DFT results

PBE+U gives orthorhombic OsCoY<sub>2</sub>O<sub>7</sub> (space group #74) a lattice constant a of 7.123 Å, a lattice constant b of 7.280 Å and a lattice constant c of 10.24 Å. PBE predicts that tetragonal Al<sub>3</sub>NiRu (space group #107) ((110) in-plane biaxial strain of -2%) has a lattice constant a of 3.076 Å, a lattice constant c of 13.77 Å, a density of 6.141 g/cm³, a mean distance to the nearest neighbour of 2.486 Å, a shortest distance from Ru to its first shell of neighbours of 2.485 Å and a longest distance from Ru to its first shell of neighbours of 3.076 Å.